First-principles data

Calculations on an O atom (neighbours Ga at 1.96 Å (which has 3 O), Ga at 2.00 Å (5 O), Zn at 2.04 Å (4 O), In at 2.30 Å (5 O); 2.87 Å from the defect) at an O vacancy (charge +1; the missing O was bonded to 1 In, 2 Ga and 1 Zn; nearest metals Ga at 2.0 Å, In at 2.4 Å, Ga at 2.5 Å, Ga at 2.8 Å and Zn at 2.9 Å) in amorphous-phase InGaZnO4 with LAK on r2SCAN geometries (remark: a learned potential made the glass; it may ionize in a larger cell; this form is never the stable one in HSE06) yield a s contribution to the local spin moment in the PAW sphere of 0.010 electrons and a p component of the local spin magnetization in the PAW sphere of 0.052 electrons.